{"compound": "Co3Cu2", "space_group": "Immm, No. 71", "system": "uniaxial strain ∥ [100]: +1.6%", "method": "DFT-LDA", "maximum first-shell Cu–neighbour separation r_max [Å]": 2.474, "⟨ε⊥⟩ [%]": -0.511}
{"compound": "Cu2Al2SbPCl2", "space_group": "C2", "system": "-1.6% biaxial strain in the (100) plane", "method": "DFT (PBE)", "maximum first-shell Cu–neighbour separation r_max [Å]": 2.176, "strain component in the direction normal to (100) [%]": 1.689}